HSE06 hybrid DFT predicts that Ga₂Al₂N₃As (space group Pmm2) has a lowest q = 0 optical phonon frequency ν_opt (minus sign if imaginary) of 99.45 cm⁻¹.